Computed values

- PrGaO3 in Pnma, at 300 K: r2SCAN meta-GGA lattice thermal conductivity κL of an individual 100 nm crystallite along the a axis 3.6 W/m·K, lattice contribution to the thermal conductivity along b within one grain of size 100 nm 3.9 W/m·K, intragrain lattice thermal conductivity along c for a grain size of 100 nm 4.1 W/m·K
- C6H8BKN4 in Cmc21, electrons: r²SCAN+SOC absolute Seebeck coefficient S(T = 900 K) at doping level N = 1e+18 cm⁻³ -723 uV/K, absolute Seebeck coefficient S(T = 900 K) at doping level N = 1e+19 cm⁻³ -525 uV/K, absolute Seebeck coefficient S(T = 900 K) at doping level N = 1e+20 cm⁻³ -328 uV/K, absolute Seebeck coefficient S(T = 900 K) at doping level N = 1e+21 cm⁻³ -138 uV/K